First-principles data

Task: estimate the PBEsol on HSE06 geometries result for the Li–B complex (LiAl–BAl) in aluminum nitride (charge 0, spin 1, about C1 symmetry, nucleus: Al with 4 N at 1.87 to 1.96 Å, 1.96 Å from the atom with the most spin) (remark: the isotropic part lacks core polarization).
Answer: isotropic ²⁷Al hyperfine coupling a -10.4 MHz and axial ²⁷Al hyperfine coupling b (A∥ = a + 2b) 0.33 MHz